First-principles data

Compound  Space group  Method  Electron band mass [m_0]
C17H18BrO2P  P-1, No. 2  r²SCAN+rVV10  4.40